First-principles data

RPBE//rev-vdW-DF2 run on dissociation of adsorbed CHCHC into adsorbed CCHC and H on Rh(111) finished: activation energy from the adsorbed reactant = 0.81 eV